Simulation summary

crystal	symmetry	system	theory	result
PbZn₁₅Be₁₆Se₃₂	No. 82	-	HSEsol	volume 19.7 Å³/atom
ZrMo2O8	P213	-	r2SCAN	net moment 0.00 μB/atom
LaCu₃	No. 62	-	r2SCAN	net moment 0.00 μB/atom
orthorhombic Mo₂C	-	F interstitial (Fᵢ)	r2SCAN	binding energy of one added F atom -0.18 eV; volume that one added F atom takes up 10.0 Å³; change of the cell's net moment with one F atom added 0.00 μB
Pd₅Se₈	No. 2	-	r2SCAN	bulk modulus 19 GPa
AgHgBr₃	No. 12	-	r2SCAN+D4	volume 30.4 Å³/atom
Sc₂PdAl₈	No. 123	-	r2SCAN	computed band gap 0.00 eV
LuYO₂(O₂)	No. 8	-	HSE06	computed band gap 5.76 eV